First-principles data

| Formula | Symmetry | System | Functional | Remark | Result |
|---|---|---|---|---|---|
| C2H6 adsorbed on the Rh (211) facet | - | - | RPBE//rev-vdW-DF2 | the same calculation in rev-vdW-DF2 missed its lab check | adsorption energy ΔE_ads (exothermic negative) 0.17 eV; E_f (vs. CH4(g), H2(g)) 1.00 eV |
| bare TiN(100) slab | - | reaction ZnEt2 → C4H9Zn* + H* (by C-H scission, with the H going to the surface's N; ZnEt2 = diethylzinc), 1.16 nm² supercell | r2SCAN+rVV10 | the product is barely a minimum | length of the new H-N bond in the product 1.07 Å |
| NaCl-type tin monoarsenide | - | r2SCAN-optimized geometry | LAK + Boltzmann transport with a constant mean free path | the same calculation in r2SCAN missed its lab check | apparent carrier density 1/(e·abs(⟨RH⟩)) at 295 K 2.38 ×10²² cm⁻³; Hall mobility at 295 K normalized to a 1 nm mean free path 2.68 cm²/Vs |
| gaseous GeO2 | - | name: germanium dioxide | ωB97X-D3(BJ) | - | vibrational wavenumber in the harmonic approximation (mode 1 out of 4, lowest first) 224 cm⁻¹; vibrational wavenumber in the harmonic approximation (mode 2 out of 4, lowest first) 227 cm⁻¹; vibrational wavenumber in the harmonic approximation (mode 3 out of 4, lowest first) 937 cm⁻¹; vibrational wavenumber in the harmonic approximation (mode 4 out of 4, lowest first) 1114 cm⁻¹ |
| a free-standing (101) film of 5 cation layers cut from tetragonal (P42/nmc) ZrO2 | - | indexed on a 3.6 × 3.6 × 5.2 Å cell, bare | PBEsol on r2SCAN+rVV10 geometries | not checked against measurements | specific surface energy (mean of both faces) 1.19 J/m²; energy with respect to the bulk monoclinic (P21/c) phase 416.7 meV per cation; energy of the uncleaved crystal above the bulk monoclinic phase (space group P21/c) 78.7 meV per cation; absolute difference in E_vac between the top and bottom surfaces 0.00 eV |
| beta-trisilicon tetranitride | No. 176 | nearest-neighbor C_Si–B_Si pair, charge +1, spin 1, about Cs symmetry, nucleus: C with 3 N at 1.37 to 1.39 Å, part of the defect, 2.85 Å from the atom with the most spin | PBEsol on HSE06 geometries | - | A_iso(¹³C) 0.41 MHz; axial component b of the carbon-13 hyperfine tensor (A∥ = a + 2b) 0.61 MHz; N↑ − N↓ in the atom's Voronoi cell 0.005 electrons |
| NiAl (nickel monoaluminide) | No. 221 | Ag_Al center | optB86b-vdW on r2SCAN geometries | not checked against measurements | solution energy of Ag relative to bulk Ag and bulk Al 1.70 eV |
| amorphous In-Ga-Zn oxide (In:Ga:Zn = 5:1:6) | - | O atom (bonded to 2 In and 1 Zn; 2.58 Å from the defect) at interstitial H (charge -1; as H on metal; nearest metals In at 2.1 Å, In at 2.2 Å, In at 2.2 Å, In at 2.9 Å and Zn at 2.9 Å) | DFT (r2SCAN) | such values missed their lab check; a learned potential made the glass; usually not the lowest form at this charge | C_Q(¹⁷O) 3.78 MHz; asymmetry ηQ of the quadrupole coupling tensor 0.35 |
| pre-reactive complex for gas-phase ligand exchange between MoO2I2 and Al(CH3)2Cl to form MoO2ClI and Al(CH3)2I | - | calculated as a singlet | ωB97X-D3(BJ) | - | entropy minus the summed entropies of the isolated reactants, all at 1 bar and 298 K -188.8 J/(mol K); O···Al separation in the additional bonding contact between the reactants 1.91 Å; Mayer bond order for the additional inter-reactant O-Al bond 0.53; sum of Hirshfeld atomic charges Σq over the fragment from reactant 1 0.12 e |
| Si0.5Ge0.5(100), with OH on each dimer's Si and H on its Ge, on alternate sides of the row, after replacing 2.4 OH per nm² by Cl | - | 1.23 nm² surface cell | r2SCAN+rVV10 | from a provisional projection; one random arrangement of the alloy | mean ICOHP before surface modification of the Si–Ge and Si–Si backbonds that stay unbroken (surface Si that binds 1 of the added Cl atoms) -5.36 eV; average ICOHP of intact back bonds to Ge and Si after modification, for surface Si bonded to 1 added Cl -5.29 eV |
| Si(OH)3-NH2 + N(CH3)4⁺/OH⁻ reaction in water (Si–N cleavage, silicon nitride cluster model) | - | with 3 extra water molecules treated explicitly, 1 mol L⁻¹ preassembled etchant, via an associative pathway | LC-ωPBE-D3(BJ)/SMD//B3LYP-D4 | this method missed its lab check; in ωB97M-V/SMD it lies below a neighboring minimum, so is no barrier from that side | ΔG(TS3, H transfer) vs. separated reactants at 25 °C -2.4 kJ/mol; ΔG‡ of TS4 (Si–N bond scission) measured from the separated reactants at 25 °C -4.9 kJ/mol |
| [SnF(H2O)5]³⁺ in aqueous solution | - | oct., spin mult. 1 | B3LYP-D4/C-PCM with no outer waters | - | internuclear distance between the most positively charged H and the O bonded to it 0.979 Å; zero-point energy 336.3 kJ/mol; number of atoms directly bonded to the tin atom 6 |
| Si (elemental silicon) | - | Co_Si center, 1 × 10²⁰ cm⁻³ neutral defects, each with 1 unpaired spin | PBEsol (partly with r2SCAN force constants) + T-matrix and Boltzmann transport | the same calculation in r2SCAN missed its lab check; leaves out scattering by the defect's spin or reorientation; rough, as its electronic state depends on the k-points | lattice thermal conductivity κL at 300 K in the mass-only approximation for defect scattering 99.3 W/(m K); lattice thermal conductivity at 300 K with defect scattering from force-constant changes only 45.2 W/(m K) |
| SiO2 on Si0.75Ge0.25(110) pseudomorphic to Si | - | O atom (bonded to 2 Si at 1.63 to 1.67 Å with an angle of 127°; 3.2 Å from the defect's centre; 0.9 Å into the amorphous SiO2 from the interface) at a Si dangling bond (backed by two Si and one Ge) (charge 0; spin moment 1 μB; 0.9 Å into the Si0.75Ge0.25 from the interface) in a stack | HSE06 ΔSCF | atoms' shifts narrowly missed their lab check; one small model of the interface; the mean of any spin-split line | EB − ⟨EB⟩ for O 1s (average taken inside the amorphous SiO2 without the defect) -1.03 eV |
| ordered InAs0.25P0.75 | No. 215 | Cl_i center, chemically ordered alloy | r2SCAN+rVV10 with HSE06 band edges | a lower state may be missing | maximum stable charge state 1 e; lowest charge state that is stable -1 e |
| Ga(NH3) + H⁻ channel of DEA to gaseous GaH(NH3) | - | - | CCSD(T)//ωB97X-D3(BJ) | not checked against measurements | thermochemical reaction threshold ΔE(0 K) 2.13 eV |